Relaxed structures from a DFT study of these cases:
- a Si vacancy with added 4 H near the interface of Si4O5N2 on Si(001)
- a Si vacancy near the interface of Si4O5N2 on Si(001)

They can include metastable forms and reference structures, such as a clean host or a free molecule. Learned potentials proposed many of the starting structures, and made any amorphous part.

A periodic cell (H10N22O54Si153), relaxed in r2SCAN:
239
Lattice="11.5491 0 0 0 11.5491 0 -0.5436 -0.5228 28.8671" pbc="T T T"
O 10.913 7.301 0.171
O 0.394 11.348 0.289
O 3.305 11.323 0.311
Si 10.3 11.417 0.49
Si 2.203 3.55 0.631
Si 9.302 3.848 0.585
O 5.148 6.019 0.583
Si 4.57 7.53 0.644
Si 4.947 11.246 0.618
Si 5.214 3.281 0.823
Si 9.465 7.449 1.005
Si 2.268 7.59 1.002
Si 1.846 11.349 1.107
Si 9.557 1.786 1.806
O 5.546 8.067 1.834
Si 5.467 5.237 2.032
Si 1.782 5.522 1.996
Si 9.543 9.583 1.953
Si 5.485 1.452 2.127
Si 1.832 1.826 2.215
Si 9.36 5.522 2.236
Si 5.525 9.659 2.281
Si 1.812 9.423 2.368
Si 7.578 1.721 3.256
Si 11.349 1.86 3.401
Si 7.373 5.614 3.417
Si 11.397 5.561 3.413
Si 7.606 9.656 3.382
Si 3.633 5.56 3.486
Si 11.331 9.459 3.503
Si 3.689 1.725 3.615
Si 3.678 9.567 3.73
Si 7.482 3.654 4.722
Si 7.483 7.617 4.699
Si 7.57 -0.063 4.811
Si 11.369 3.707 4.844
Si 11.345 7.5 4.799
Si 11.353 11.451 4.774
Si 3.683 3.689 4.896
Si 3.683 7.511 4.859
Si 3.629 11.451 5.038
Si 9.401 3.708 6.143
Si 9.395 7.535 6.123
Si 1.657 -0.109 6.244
Si 9.463 -0.1 6.183
Si 1.734 3.688 6.222
Si 5.625 3.68 6.197
Si 1.723 7.537 6.174
Si 5.622 7.559 6.172
Si 5.643 11.431 6.211
Si 5.63 5.63 7.539
Si 9.401 5.632 7.526
Si 1.695 9.478 7.522
Si 5.598 9.484 7.538
Si 9.429 9.482 7.494
Si 1.712 1.79 7.6
Si 5.604 1.779 7.573
Si 9.434 1.807 7.551
Si 1.73 5.631 7.565
Si 3.667 1.767 8.911
Si 7.512 1.783 8.92
Si 11.345 1.795 8.933
Si 3.681 5.639 8.905
Si 7.514 5.633 8.934
Si 11.336 5.637 8.909
Si 3.633 9.502 8.861
Si 7.52 9.49 8.891
Si 11.34 9.491 8.886
Si 3.64 7.601 10.244
Si 3.647 -0.156 10.266
Si 7.495 -0.143 10.274
Si 11.351 -0.144 10.278
Si -0.19 3.704 10.278
Si 3.672 3.689 10.258
Si 7.495 3.695 10.274
Si -0.194 7.592 10.253
Si 7.51 7.582 10.265
Si 1.738 -0.148 11.648
Si 5.558 -0.146 11.64
Si 9.419 -0.136 11.627
Si 9.422 3.648 11.599
Si 1.753 3.67 11.625
Si 5.576 3.713 11.646
Si 1.721 7.569 11.639
Si 9.442 7.605 11.61
Si 5.563 7.665 11.6
Si 9.475 5.611 12.831
Si 5.489 5.728 12.882
Si 1.731 1.762 13.042
Si 5.549 1.764 13.007
Si 9.421 1.754 13.026
Si 1.741 5.597 12.954
Si 1.764 9.493 13.032
Si 9.396 9.524 13.013
Si 5.583 9.538 13.083
Si 7.509 5.778 14.027
Si -0.22 5.425 14.25
Si -0.217 9.454 14.318
Si -0.211 1.674 14.408
Si 7.471 1.73 14.37
Si 3.66 1.81 14.424
Si 3.638 5.759 14.361
Si 3.673 9.463 14.472
Si 7.532 9.65 14.488
Si 7.327 3.865 15.281
Si -0.14 7.413 15.429
Si 7.628 7.57 15.555
Si 3.596 3.814 15.709
Si -0.197 -0.259 15.798
Si 3.702 -0.111 15.8
Si -0.293 3.553 15.805
Si 3.218 7.576 15.884
H 1.292 7.447 16.03
Si 7.613 -0.01 16.05
Si 9.066 3.857 16.743
Si 5.601 4.412 16.786
Si 9.558 7.083 16.779
H 4.687 7.577 16.809
Si 6.01 6.725 16.969
Si 1.724 0.106 17.056
H 1.682 1.605 17.051
Si 1.678 4.136 17.055
H 1.544 5.605 17.245
Si 5.562 -0.05 17.284
N 9.323 5.431 17.413
Si 9.682 -0.052 17.476
O 8.307 2.763 17.781
O 5.353 10.087 18.165
O 6.026 3.923 18.333
H 0.123 7.953 18.273
O 1.075 8.178 18.262
N 5.658 1.318 18.429
N 9.873 7.621 18.443
O 10.253 1.102 18.535
O 2.014 3.534 18.544
O 6.457 6.852 18.522
O 9.487 10.21 18.458
Si 6.902 2.577 18.601
Si 9.752 5.971 18.957
Si 1.843 -0.06 19.423
Si 9.413 8.932 19.446
O 11.175 5.398 19.463
O 3.342 8.672 19.451
Si 4.404 9.908 19.495
N 3.571 -0.119 19.601
Si 1.738 8.443 19.707
Si 4.557 1.29 19.801
Si 7.214 7.007 19.938
Si 10.862 1.317 20.045
N 1.042 1.46 20.012
N 7.832 8.626 20.023
O 7.411 2.295 20.103
Si 1.944 2.989 20.061
N 8.557 5.888 20.15
N 1.229 10.053 20.232
N 3.504 2.483 20.601
O 1.369 7.098 20.647
O 5.399 9.628 20.745
O 7.55 -0.342 20.781
Si 0.49 5.686 20.814
O 10.398 9.038 20.782
O 10.546 0.006 20.93
O 10.153 2.519 20.881
H 6.18 6.787 20.947
O 1.377 4.285 20.966
Si 6.998 9.707 21.044
Si 7.067 1.151 21.225
Si -0.126 10.24 21.258
N 5.391 1.116 21.352
Si 9.067 5.62 21.763
N 10.799 5.851 22.042
H 2.945 0.465 22.11
Si 3.907 1.569 22.089
Si 9.276 2.65 22.265
O 8.652 4.139 22.263
O 8.028 1.617 22.439
O 8.129 6.688 22.551
O 7.288 9.247 22.585
O 0.428 10.443 22.773
Si 7.238 7.797 23.314
O 5.653 7.394 23.369
O 10.216 2.399 23.547
O 3.97 2.031 23.652
Si 10.998 6.159 23.731
H 1.292 4.724 23.762
O 10.836 7.745 24.078
Si 0.996 10.922 24.238
H 7.093 4.38 24.329
N 0.891 5.458 24.331
O 3.236 8.083 24.34
O 2.519 -0.063 24.386
O 9.671 5.539 24.455
Si 4.716 7.497 24.687
O 0.094 0.596 24.776
Si 3.594 1.038 24.926
N 7.854 7.745 24.913
Si 10.477 1.686 24.972
N 7.128 4.95 25.163
N 0.891 9.491 25.16
Si 8.405 6.082 25.317
O 4.922 0.263 25.43
O 4.61 6.013 25.373
Si 10.918 8.759 25.35
O 9.8 9.921 25.42
O 9.185 0.925 25.585
Si 2.214 8.508 25.552
N 5.392 8.606 25.817
O 10.907 2.846 25.995
Si 1.371 5.557 25.987
Si 7.072 8.824 26.028
N 7.278 10.545 26.015
O 3.042 1.958 26.135
Si 5.749 5.136 26.163
O 1.827 7.087 26.233
Si 8.902 11.016 26.231
O 2.5 4.48 26.411
Si 5.943 -0.089 26.658
O 10.88 7.924 26.729
O 2.984 9.39 26.652
N 5.117 3.664 26.79
N 8.884 6.15 26.944
Si 3.422 3.288 27.018
N 0.025 5.274 27.027
Si 4.474 9.094 27.171
O 6.503 1.288 27.305
Si -0.393 3.641 27.37
O 6.305 6.027 27.413
Si 10.468 6.52 27.436
O 7.468 8.376 27.545
O 9.229 11.018 27.823
Si 6.102 2.748 27.924
Si 7.636 6.79 27.945
N 5.118 10.528 27.885
O 0.751 2.823 28.156
O 4.384 7.877 28.212
O 7.472 3.436 28.441
O 9.945 3.646 28.409
H 1.206 7.328 28.518
N 3.208 2.981 28.729

A periodic cell (H10N22O54Si153), relaxed in r2SCAN:
239
Lattice="11.5491 0 0 0 11.5491 0 -0.5436 -0.5228 28.8671" pbc="T T T"
O 10.908 7.302 0.179
O 0.381 11.344 0.287
O 3.292 11.32 0.306
Si 10.288 11.417 0.489
Si 2.196 3.545 0.624
Si 9.297 3.848 0.586
O 5.128 6.015 0.576
Si 4.553 7.526 0.637
Si 4.934 11.242 0.614
Si 5.21 3.277 0.821
Si 9.456 7.447 1.007
Si 2.252 7.588 1.001
Si 1.834 11.345 1.104
Si 9.543 1.784 1.804
O 5.528 8.061 1.83
Si 5.451 5.235 2.026
Si 1.766 5.517 1.992
Si 9.527 9.583 1.95
Si 5.47 1.446 2.124
Si 1.816 1.823 2.21
Si 9.345 5.521 2.236
Si 5.507 9.653 2.275
Si 1.795 9.421 2.367
Si 7.561 1.718 3.25
Si 11.332 1.857 3.399
Si 7.354 5.614 3.409
Si 11.38 5.556 3.414
Si 7.587 9.651 3.372
Si 3.617 5.555 3.482
Si 11.312 9.457 3.503
Si 3.673 1.722 3.61
Si 3.662 9.562 3.727
Si 7.456 3.652 4.71
Si 7.46 7.614 4.692
Si 7.545 -0.069 4.798
Si 11.343 3.7 4.847
Si 11.322 7.497 4.798
Si 11.328 11.45 4.776
Si 3.663 3.685 4.892
Si 3.662 7.506 4.854
Si 3.61 11.447 5.033
Si 9.365 3.703 6.138
Si 9.366 7.531 6.118
Si 1.638 -0.112 6.237
Si 9.428 -0.106 6.176
Si 1.713 3.681 6.218
Si 5.605 3.676 6.192
Si 1.701 7.533 6.17
Si 5.601 7.555 6.167
Si 5.624 11.426 6.204
Si 9.376 1.799 7.544
Si 5.604 5.626 7.534
Si 9.364 5.628 7.521
Si 1.671 9.476 7.515
Si 5.573 9.479 7.531
Si 9.391 9.477 7.49
Si 1.689 1.783 7.595
Si 5.585 1.773 7.566
Si 1.703 5.626 7.558
Si 3.654 1.76 8.9
Si 7.467 1.774 8.949
Si 11.296 1.785 8.892
Si 3.655 5.634 8.898
Si 7.48 5.629 8.94
Si 11.302 5.631 8.892
Si 3.609 9.498 8.853
Si 7.485 9.484 8.897
Si 11.308 9.489 8.868
Si 11.3 -0.138 10.245
Si 3.655 3.681 10.246
Si 11.308 3.681 10.235
Si 3.606 7.598 10.234
Si 11.314 7.59 10.23
Si 3.63 -0.161 10.259
Si 7.446 -0.164 10.304
Si 7.455 3.701 10.297
Si 7.469 7.578 10.275
Si 1.693 -0.123 11.587
Si 9.39 -0.145 11.627
Si 1.703 3.622 11.554
Si 9.402 3.647 11.598
Si 1.677 7.566 11.61
Si 9.412 7.606 11.602
Si 5.515 7.661 11.61
Si 5.506 -0.181 11.692
Si 5.531 3.722 11.678
Si 1.661 5.537 12.848
Si 9.453 5.616 12.824
Si 5.438 5.751 12.925
Si 9.396 1.75 13.019
Si 1.707 1.755 13.02
Si 5.525 1.758 13.024
Si 1.684 9.537 12.954
Si 9.356 9.515 13.017
Si 5.509 9.482 13.157
Si 7.496 5.79 14.024
Si -0.231 5.444 14.237
Si 3.484 5.692 14.304
Si -0.244 9.433 14.308
Si -0.228 1.663 14.387
Si 7.457 1.736 14.379
Si 3.629 1.808 14.426
Si 3.502 9.482 14.476
Si 7.511 9.611 14.514
Si 7.332 3.881 15.281
Si 0.178 7.42 15.428
Si 2.635 7.527 15.575
Si 7.774 7.537 15.572
Si 3.583 3.813 15.723
Si -0.21 -0.267 15.782
Si 3.661 -0.106 15.821
Si -0.295 3.545 15.773
Si 7.605 -0.015 16.046
Si 9.089 3.875 16.732
Si 5.61 4.48 16.766
Si 9.773 7.08 16.762
H 4.957 7.754 16.828
Si 6.072 6.805 16.994
H 3.025 7.394 16.986
Si 1.69 0.12 17.072
H 1.623 1.617 17.063
Si 1.659 4.109 17.056
H 1.491 5.578 17.237
Si 5.559 -0.041 17.278
N 9.429 5.438 17.398
Si 9.684 -0.048 17.471
O 8.315 2.798 17.778
O 5.372 10.107 18.172
O 6.015 3.943 18.306
H 0.146 7.974 18.301
O 1.103 8.194 18.275
N 5.654 1.337 18.41
N 9.949 7.626 18.446
O 10.258 1.108 18.529
O 6.558 6.79 18.541
O 9.517 10.209 18.453
Si 6.897 2.605 18.581
O 2.001 3.537 18.554
Si 9.803 5.975 18.959
Si 1.853 -0.054 19.436
Si 9.452 8.932 19.441
O -0.329 5.4 19.478
O 3.366 8.679 19.46
Si 4.425 9.918 19.499
N 3.581 -0.113 19.596
Si 1.764 8.452 19.726
Si 4.565 1.299 19.791
Si 10.869 1.32 20.04
N 1.05 1.464 20.024
Si 7.27 7.002 19.954
N 7.87 8.629 20.018
O 7.405 2.311 20.084
Si 1.952 2.992 20.073
N 8.616 5.892 20.158
N 1.252 10.059 20.253
N 3.514 2.486 20.599
O 1.399 7.106 20.662
O 5.428 9.632 20.742
O 7.568 -0.333 20.766
Si 0.523 5.691 20.832
O 10.423 9.04 20.787
O 10.555 0.007 20.922
O 10.161 2.523 20.875
O 1.407 4.289 20.989
H 6.231 6.791 20.962
Si 7.028 9.711 21.034
Si 7.078 1.16 21.205
N 5.403 1.116 21.339
Si -0.113 10.248 21.266
Si 9.105 5.623 21.773
H 2.962 0.462 22.106
Si 3.923 1.568 22.083
N 10.831 5.853 22.058
Si 9.288 2.652 22.261
O 8.676 4.144 22.27
O 8.033 1.627 22.423
O 8.158 6.692 22.554
O 7.312 9.248 22.576
O 0.424 10.461 22.785
Si 7.256 7.8 23.309
O 5.669 7.401 23.365
O 10.227 2.385 23.541
O 3.985 2.03 23.646
Si 11.016 6.16 23.746
H 1.314 4.731 23.775
O 10.848 7.745 24.091
Si 0.999 10.931 24.249
H 7.103 4.381 24.328
N 0.906 5.46 24.346
O 3.242 8.079 24.338
O 2.522 -0.055 24.383
O 9.684 5.539 24.463
Si 4.725 7.496 24.681
O 0.101 0.602 24.803
Si 3.6 1.043 24.922
N 7.863 7.746 24.912
Si 10.476 1.688 24.975
N 7.137 4.949 25.163
N 0.897 9.495 25.165
Si 8.414 6.083 25.318
O 4.923 0.264 25.433
O 4.619 6.009 25.362
Si 10.925 8.763 25.36
O 9.805 9.925 25.424
Si 2.221 8.511 25.549
O 9.181 0.926 25.581
N 5.397 8.601 25.815
O 10.888 2.859 25.994
Si 1.379 5.564 26.001
Si 7.076 8.822 26.025
N 7.277 10.544 26.013
O 3.042 1.968 26.125
Si 5.755 5.134 26.159
O 1.833 7.096 26.241
Si 8.9 11.018 26.229
O 2.509 4.491 26.427
O 2.993 9.399 26.643
Si 5.944 -0.091 26.659
O 10.882 7.932 26.741
N 5.121 3.663 26.789
N 8.888 6.152 26.946
Si 3.425 3.29 27.018
N 0.028 5.279 27.035
Si 4.477 9.091 27.168
O 6.503 1.285 27.309
Si -0.398 3.646 27.371
O 6.306 6.027 27.411
Si 10.469 6.526 27.443
O 7.469 8.376 27.544
O 9.22 11.023 27.822
Si 6.102 2.746 27.924
Si 7.635 6.79 27.943
N 5.118 10.524 27.886
O 0.749 2.821 28.145
O 4.375 7.872 28.205
O 7.473 3.436 28.435
O 9.948 3.651 28.42
H 1.191 7.331 28.518
N 3.205 2.973 28.726

A periodic cell (H10N22O54Si153, charge +2), relaxed in r2SCAN:
239
Lattice="11.5491 0 0 0 11.5491 0 -0.5436 -0.5228 28.8671" pbc="T T T"
O 10.915 7.306 0.18
O 0.396 11.347 0.29
O 3.309 11.325 0.315
Si 10.303 11.421 0.486
Si 2.203 3.548 0.632
Si 9.301 3.852 0.585
O 5.153 6.02 0.582
Si 4.574 7.53 0.643
Si 4.95 11.249 0.618
Si 5.216 3.281 0.822
Si 9.464 7.449 1.008
Si 2.271 7.586 0.998
Si 1.848 11.347 1.105
Si 9.559 1.787 1.803
O 5.546 8.064 1.839
Si 9.544 9.585 1.948
Si 5.471 5.236 2.028
Si 1.783 5.52 1.994
Si 5.488 1.452 2.128
Si 1.833 1.823 2.215
Si 9.362 5.522 2.238
Si 5.528 9.658 2.276
Si 1.814 9.418 2.362
Si 7.582 1.717 3.251
Si 11.35 1.855 3.397
Si 7.375 5.611 3.415
Si 11.4 5.556 3.408
Si 7.61 9.653 3.375
Si 3.636 5.556 3.481
Si 11.332 9.454 3.496
Si 3.692 1.721 3.612
Si 3.68 9.562 3.724
Si 7.485 3.648 4.715
Si 7.486 7.614 4.69
Si 7.574 -0.069 4.804
Si 11.371 3.702 4.84
Si 3.686 7.506 4.85
Si 11.348 7.495 4.79
Si 11.354 11.444 4.767
Si 3.688 3.685 4.891
Si 3.632 11.444 5.033
Si 9.402 3.7 6.137
Si 9.398 7.526 6.111
Si 9.466 -0.112 6.176
Si 1.737 3.68 6.214
Si 5.631 3.67 6.19
Si 1.726 7.529 6.163
Si 5.626 7.551 6.161
Si 1.659 11.43 6.234
Si 5.648 11.42 6.201
Si 9.436 1.796 7.542
Si 5.635 5.623 7.527
Si 9.403 5.627 7.516
Si 1.698 9.467 7.511
Si 5.603 9.472 7.527
Si 9.432 9.466 7.484
Si 1.715 1.778 7.587
Si 5.611 1.766 7.562
Si 1.733 5.625 7.553
Si 3.637 9.49 8.845
Si 3.672 1.754 8.893
Si 7.516 1.762 8.913
Si 11.349 1.78 8.918
Si 3.686 5.629 8.889
Si 7.517 5.625 8.925
Si 11.339 5.629 8.895
Si 7.524 9.468 8.882
Si 11.344 9.477 8.873
Si 3.653 -0.169 10.248
Si 3.679 3.677 10.235
Si 3.645 7.59 10.229
Si 11.353 7.58 10.244
Si 7.51 -0.171 10.263
Si 11.352 -0.159 10.262
Si -0.19 3.692 10.255
Si 7.501 3.681 10.254
Si 7.512 7.566 10.27
Si 1.742 -0.156 11.622
Si 5.568 -0.17 11.614
Si 9.431 -0.168 11.624
Si 9.425 3.626 11.578
Si 1.756 3.654 11.592
Si 5.581 3.689 11.621
Si 1.727 7.559 11.62
Si 5.554 7.647 11.601
Si 9.449 7.591 11.613
Si 9.471 5.582 12.812
Si 1.712 5.578 12.921
Si 5.507 5.695 12.87
Si 5.586 1.737 12.972
Si 9.413 1.734 13.001
Si 1.731 1.755 13.014
Si 1.746 9.487 13.007
Si 9.415 9.501 13.032
Si 5.608 9.528 13.078
Si 7.517 5.758 14.024
Si -0.228 5.416 14.234
Si 3.616 5.634 14.314
Si -0.188 9.434 14.348
Si -0.214 1.663 14.368
Si 7.482 1.712 14.369
Si 3.686 1.781 14.354
Si 3.659 9.567 14.43
Si 7.542 9.654 14.5
Si 7.342 3.848 15.279
Si -0.133 7.373 15.449
Si 7.686 7.563 15.531
Si 3.65 3.731 15.713
Si 3.589 7.566 15.676
Si -0.209 -0.242 15.801
Si 3.724 -0.061 15.827
Si 11.195 3.54 15.771
Si 7.623 -0.007 16.062
H 1.136 7.22 16.192
H 4.985 7.717 16.486
Si 9.048 3.862 16.778
Si 5.627 4.38 16.806
Si 9.572 7.08 16.797
H 2.837 7.502 16.943
H 1.692 1.711 17.001
Si 1.696 3.377 16.979
Si 6.141 6.669 16.978
Si 1.721 0.059 17.062
Si 5.586 -0.033 17.313
N 9.314 5.433 17.435
Si 9.682 -0.036 17.494
O 8.308 2.762 17.802
O 5.346 10.099 18.166
H 0.148 7.995 18.26
O 1.094 8.247 18.256
N 5.663 1.337 18.441
O 6.039 3.933 18.355
N 9.871 7.636 18.447
O 10.27 1.127 18.53
O 6.45 6.879 18.533
O 9.489 10.225 18.464
Si 6.911 2.582 18.636
O 1.972 3.643 18.551
Si 9.75 5.987 18.982
O 3.342 8.703 19.448
Si 1.855 -0.012 19.471
O -0.363 5.431 19.462
Si 9.412 8.948 19.458
Si 4.409 9.932 19.512
N 3.576 -0.088 19.595
Si 1.739 8.484 19.723
Si 4.564 1.317 19.822
N 1.046 1.513 19.987
Si 7.216 7.028 19.972
N 7.829 8.648 20.031
Si 10.856 1.353 20.054
O 7.415 2.309 20.131
Si 1.949 3.041 20.09
N 8.551 5.902 20.161
N 1.228 10.099 20.232
N 3.51 2.521 20.594
O 1.36 7.141 20.64
O 7.547 -0.32 20.792
Si 0.482 5.727 20.829
O 10.408 9.064 20.778
O 5.403 9.656 20.754
O 10.556 0.037 20.927
O 10.15 2.55 20.885
H 6.152 6.808 20.947
O 1.387 4.331 20.97
Si 7.002 9.728 21.069
Si 7.07 1.167 21.261
Si -0.129 10.268 21.276
N 5.388 1.143 21.364
Si 9.063 5.642 21.788
N 10.796 5.878 22.046
H 2.922 0.519 22.096
Si 3.907 1.605 22.11
Si 9.28 2.674 22.286
O 8.645 4.157 22.265
O 8.036 1.634 22.462
O 8.114 6.726 22.53
O 7.291 9.27 22.6
O 0.436 10.466 22.775
Si 7.232 7.817 23.335
O 5.65 7.417 23.368
O 10.234 2.419 23.549
O 3.973 2.054 23.665
Si 11 6.177 23.747
H 1.213 4.66 23.811
O 10.846 7.76 24.087
H 7.096 4.376 24.341
N 0.889 5.464 24.333
O 3.237 8.099 24.339
Si 1.003 10.939 24.254
O 2.527 -0.046 24.374
O 9.653 5.556 24.431
Si 4.713 7.509 24.693
O 0.101 0.615 24.776
Si 3.596 1.048 24.942
N 7.856 7.755 24.921
Si 10.482 1.701 24.982
N 7.124 4.961 25.164
N 0.894 9.507 25.164
Si 8.401 6.088 25.326
O 4.927 0.274 25.431
O 4.609 6.023 25.37
Si 10.921 8.775 25.364
O 9.804 9.937 25.417
O 9.186 0.938 25.578
Si 2.217 8.52 25.554
N 5.394 8.614 25.821
O 10.909 2.865 25.997
Si 1.373 5.567 25.994
Si 7.073 8.834 26.04
N 7.28 10.554 26.017
O 3.036 1.967 26.142
Si 5.745 5.145 26.165
O 1.822 7.099 26.225
Si 8.903 11.029 26.231
O 2.5 4.489 26.415
Si 5.948 -0.08 26.662
O 10.88 7.939 26.739
O 2.986 9.4 26.655
N 5.116 3.672 26.792
N 8.889 6.156 26.947
Si 3.421 3.298 27.024
N 0.028 5.284 27.036
Si 4.475 9.102 27.175
O 6.509 1.298 27.305
Si -0.391 3.652 27.378
O 6.305 6.038 27.411
Si 10.472 6.531 27.444
O 7.473 8.383 27.554
O 9.234 11.032 27.821
Si 6.104 2.756 27.923
Si 7.637 6.795 27.948
N 5.121 10.537 27.887
O 0.751 2.827 28.159
O 4.386 7.886 28.217
O 7.47 3.447 28.445
O 9.947 3.652 28.415
H 1.208 7.325 28.515
N 3.209 2.984 28.734

A periodic cell (H10N22O54Si153, charge +1, net moment 1 μB), relaxed in r2SCAN:
239
Lattice="11.5491 0 0 0 11.5491 0 -0.5436 -0.5228 28.8671" pbc="T T T"
O 10.916 7.296 0.173
O 0.392 11.347 0.308
O 3.305 11.325 0.33
Si 10.296 11.417 0.491
Si 2.205 3.547 0.63
Si 9.304 3.847 0.576
O 5.146 6.016 0.589
Si 4.573 7.529 0.642
Si 4.95 11.249 0.614
Si 5.214 3.276 0.817
Si 9.466 7.444 0.998
Si 2.269 7.587 0.998
Si 1.844 11.348 1.115
Si 9.553 1.787 1.812
O 5.547 8.066 1.837
Si 5.468 5.233 2.033
Si 1.783 5.522 2.004
Si 9.537 9.578 1.957
Si 5.488 1.452 2.135
Si 1.827 1.829 2.228
Si 9.365 5.52 2.235
Si 5.524 9.655 2.288
Si 1.807 9.412 2.375
Si 7.578 1.719 3.261
Si 11.343 1.86 3.405
Si 7.377 5.609 3.414
Si 11.396 5.556 3.416
Si 7.604 9.654 3.387
Si 3.633 5.553 3.486
Si 11.323 9.461 3.506
Si 3.69 1.722 3.615
Si 3.672 9.561 3.732
Si 7.478 3.654 4.726
Si 7.481 7.613 4.7
Si 7.567 -0.066 4.816
Si 11.343 7.498 4.803
Si 11.347 11.449 4.785
Si 3.678 3.687 4.901
Si 11.361 3.706 4.855
Si 3.682 7.503 4.863
Si 3.628 11.443 5.041
Si 9.392 3.706 6.15
Si 9.389 7.536 6.123
Si 1.655 -0.111 6.245
Si 9.454 -0.101 6.189
Si 1.731 3.686 6.225
Si 5.62 3.679 6.197
Si 1.721 7.536 6.175
Si 5.62 7.557 6.172
Si 5.639 11.429 6.213
Si 5.618 5.628 7.539
Si 9.394 5.633 7.528
Si 1.697 9.476 7.525
Si 5.592 9.481 7.538
Si 9.421 9.479 7.498
Si 1.713 1.786 7.601
Si 5.592 1.78 7.572
Si 9.418 1.804 7.559
Si 1.726 5.63 7.567
Si 3.664 1.765 8.918
Si 7.488 1.782 8.925
Si 11.339 1.789 8.918
Si 3.674 5.64 8.91
Si 7.502 5.635 8.932
Si 11.33 5.641 8.905
Si 3.631 9.499 8.866
Si 7.509 9.489 8.894
Si 11.336 9.492 8.88
Si 11.35 7.595 10.248
Si 3.645 -0.16 10.273
Si 7.468 -0.145 10.277
Si 11.346 -0.142 10.265
Si -0.193 3.696 10.256
Si 3.667 3.691 10.262
Si 7.478 3.698 10.273
Si 3.63 7.6 10.25
Si 7.492 7.58 10.265
Si 1.728 -0.142 11.639
Si 9.405 -0.119 11.598
Si 9.42 3.639 11.573
Si 1.737 3.663 11.613
Si 1.71 7.577 11.643
Si 9.43 7.613 11.595
Si 5.548 7.664 11.613
Si 5.542 -0.165 11.671
Si 5.566 3.718 11.661
Si 9.479 5.604 12.788
Si 1.715 5.588 12.933
Si 5.49 5.736 12.905
Si 1.731 1.764 13.037
Si 5.553 1.764 13.014
Si 9.42 1.756 13.011
Si 1.733 9.511 13.029
Si 9.349 9.547 12.973
Si 5.568 9.509 13.129
Si 7.539 5.763 14.009
Si -0.245 5.424 14.241
Si 3.6 5.699 14.347
Si 11.264 9.489 14.277
Si -0.213 1.676 14.397
Si 7.481 1.722 14.376
Si 3.661 1.823 14.426
Si 3.628 9.512 14.499
Si 7.538 9.622 14.506
Si 7.349 3.861 15.272
Si -0.099 7.452 15.375
Si 7.808 7.53 15.52
Si 3.615 3.81 15.737
Si 3.058 7.558 15.749
Si -0.212 -0.253 15.785
Si 3.701 -0.076 15.819
Si -0.285 3.551 15.791
O 1.431 7.62 15.905
Si 7.617 -0.022 16.055
H 5.135 7.797 16.564
Si 9.083 3.859 16.75
Si 5.641 4.473 16.772
Si 9.691 7.078 16.81
Si 6.15 6.788 16.935
Si 1.71 0.126 17.044
H 1.631 1.622 17.034
Si 1.68 4.118 17.069
H 3.388 7.404 17.175
Si 5.569 -0.037 17.298
H 1.529 5.58 17.276
N 9.376 5.421 17.411
Si 9.688 -0.06 17.49
O 8.312 2.769 17.778
O 5.362 10.104 18.171
O 6.043 3.952 18.312
N 5.655 1.338 18.426
H 1.189 8.085 18.35
O 10.253 1.096 18.543
O 2.016 3.505 18.548
O 6.514 6.867 18.51
N 9.888 7.602 18.464
O 9.524 10.193 18.457
Si 6.902 2.599 18.6
Si 9.765 5.961 18.971
Si 1.848 -0.068 19.409
O 11.174 5.35 19.473
O 3.365 8.67 19.466
Si 9.449 8.913 19.451
Si 4.42 9.909 19.507
N 3.573 -0.121 19.599
Si 1.749 8.405 19.662
Si 4.558 1.29 19.805
Si 7.241 7.017 19.936
N 1.045 1.441 20.013
N 7.861 8.633 20.031
Si 10.865 1.302 20.057
O 7.404 2.312 20.104
Si 1.945 2.972 20.072
N 8.565 5.878 20.157
N 1.206 10.022 20.151
N 3.506 2.476 20.608
O 1.371 7.069 20.611
O 5.424 9.638 20.75
O 7.565 -0.331 20.773
Si 0.49 5.662 20.813
O 10.411 9.017 20.803
O 10.56 -0.014 20.937
O 10.156 2.505 20.888
H 6.193 6.801 20.934
O 1.381 4.265 20.975
Si 7.025 9.715 21.045
Si 7.072 1.157 21.222
Si -0.106 10.217 21.24
N 5.396 1.111 21.35
Si 9.073 5.616 21.768
N 10.807 5.843 22.046
H 2.954 0.457 22.116
Si 3.915 1.563 22.094
Si 9.277 2.649 22.269
O 8.656 4.137 22.27
O 8.026 1.62 22.441
O 8.14 6.687 22.559
O 7.305 9.254 22.59
O 0.499 10.419 22.737
Si 7.248 7.802 23.312
O 5.662 7.401 23.369
O 10.216 2.403 23.551
O 3.979 2.027 23.657
Si 11.005 6.155 23.732
H 1.311 4.733 23.76
O 10.838 7.741 24.08
Si 1.016 10.908 24.218
H 7.095 4.381 24.328
N 0.898 5.457 24.334
O 3.241 8.081 24.343
O 2.533 -0.072 24.393
O 9.68 5.534 24.463
O 0.094 0.576 24.736
Si 4.723 7.498 24.684
Si 3.602 1.033 24.928
N 7.859 7.743 24.916
Si 10.491 1.674 24.962
N 7.133 4.946 25.166
N 0.896 9.486 25.155
Si 8.41 6.08 25.314
Si 10.924 8.754 25.35
O 4.931 0.264 25.438
O 4.615 6.014 25.373
O 9.805 9.916 25.426
O 9.202 0.923 25.594
Si 2.217 8.503 25.553
N 5.396 8.606 25.819
O 10.944 2.825 25.99
Si 1.375 5.556 25.988
Si 7.077 8.822 26.028
N 7.285 10.544 26.022
O 3.045 1.952 26.139
Si 5.753 5.136 26.16
O 1.833 7.084 26.241
Si 8.91 11.014 26.231
O 2.502 4.478 26.421
Si 5.953 -0.089 26.66
O 10.886 7.921 26.732
O 2.984 9.387 26.658
N 5.119 3.663 26.792
N 8.886 6.146 26.945
Si 3.424 3.284 27.013
N 0.027 5.268 27.029
Si 4.476 9.093 27.168
O 6.513 1.285 27.316
Si -0.389 3.632 27.36
O 6.304 6.023 27.418
Si 10.47 6.516 27.433
O 7.469 8.374 27.549
O 9.233 11.016 27.828
Si 6.103 2.747 27.919
Si 7.636 6.788 27.939
N 5.119 10.529 27.889
O 0.745 2.82 28.17
O 4.389 7.882 28.219
O 9.937 3.626 28.389
O 7.461 3.444 28.456
H 1.202 7.329 28.517
N 3.208 2.975 28.732
